Simulation summary

LiTaO₃ (Pnma, no. 62); SevenNet-0 (machine-learned potential); energy difference ΔE with respect to the R3c phase: 116.7 meV/atom